Simulation summary

Compound; Symmetry; Case; Theory; Computed band gap [eV]
Al₅As₂P₃; R3m; +1.2% (0001) biaxial strain; r2SCAN-L; 1.70